Computed values

2,2,6,6-tetramethyl-3,5-heptanedione (enol) adsorbed on hydroxylated anatase TiO2(001), with 4.7 terminal OH per nm², coverage 0.39 × 10¹⁴ cm⁻², molecular state
functional: r2SCAN+rVV10
remark: the real surface's reconstruction is left out
Bader net charge on the adsorbed molecule or its fragments: 0.05 e
adsorbate-induced shift of the vacuum level: -0.46 eV

gas-phase abstraction Sc(acac)3 + CH3 → Sc(CH3C(O)CHC(CH2)O)(acac)2 + CH4, acac: acetylacetonate
functional: ωB97X-D3(BJ)
reaction entropy ΔSr (298 K, 1 bar): 3.5 J/(mol K)
ZPE contribution to the enthalpy of reaction: 4.7 kJ/mol

gaseous AlCl2(NMe3), name: dichloro(trimethylamine)aluminium
functional: G0W0@ωB97X-D3(BJ)//ωB97X-D3(BJ)
remark: not checked against measurements
binding energy of the occupied level numbered 7 from the HOMO, degenerate sets counted once: 12.3 eV
binding energy of the occupied level numbered 8 from the HOMO, degenerate sets counted once: 13.8 eV
binding energy of the occupied level numbered 9 from the HOMO, degenerate sets counted once: 14.2 eV
binding energy of the occupied level numbered 10 from the HOMO, degenerate sets counted once: 14.3 eV
binding energy of the occupied level numbered 11 from the HOMO, degenerate sets counted once: 14.5 eV
binding energy of the occupied level numbered 12 from the HOMO, degenerate sets counted once: 15.4 eV

Cu in Fm-3m, ordered alloy formed by replacing 1 out of every 16 Cu atoms with La, charge-neutral Cu15La supercell (Im-3m) under uniaxial tensile stress along [110]
functional: r2SCAN
strain energy at 6.2% tensile strain: 5.4 meV per atom
strain energy at 7.5% tensile strain: 6.7 meV per atom

wurtzite ZnO in P63mc, V_O–Ga_Zn complex, overall spin moment 1 μB when the defect charge is +2, 0 μB when it is +1
functional: DD-r2SCAN + one-dimensional multiphonon theory with HSE06 coupling
remark: one charge is never the lowest (negative U); the pair isn't bound at some charges; from an extrapolated curve; such values missed their lab check badly, and real capture can be far faster
hole-capture cross section of the +1 charge state at 300 K, direct multiphonon process: 3.5e-19 cm²

the reaction BH2OC(CH3)(CHC(CH3)(O))* → BHOC(CH3)(CHC(CH3)(O))* + H* on Rh(100)
functional: harmonic transition-state theory on rev-vdW-DF2
remark: this method missed its lab check on barriers
log10 of the probability of reaction per surface impingement from the gas at 300 °C: 0.0

Co/Si-terminated CoSi2(110) with adsorbed CH3NC(CH3)NCH2
functional: detailed balance with unit sticking on optB88-vdW//rev-vdW-DF2
remark: the same calculation in rev-vdW-DF2 missed its lab check on binding energies
base-10 logarithm of the desorption rate constant in s⁻¹ at 200 °C: -15.8
base-10 logarithm of the desorption rate constant in s⁻¹ at 300 °C: -9.7
base-10 logarithm of the desorption rate constant in s⁻¹ at 400 °C: -5.4

ligand dissociation step (cyclo[C(CHCH3)CHCHCHCH])Ir(CHD)(ad) → cyclo[C(CHCH3)CHCHCHCH](ad) + Ir(CHD)(ad) on the (211) facet of Ir, chd: 1,3-cyclohexadiene
functional: harmonic transition-state theory on optB88-vdW//rev-vdW-DF2
remark: the same calculation in rev-vdW-DF2 missed its lab check on barriers; an adsorbate's ring lies on the surface, and has nearly left its metal; an earlier saddle may be higher; no saddle, and the path may rise further
decadic logarithm of the forward rate coefficient in s⁻¹ at 200 °C: 10.2
decadic logarithm of the forward rate coefficient in s⁻¹ at 300 °C: 10.6
decadic logarithm of the forward rate coefficient in s⁻¹ at 400 °C: 10.9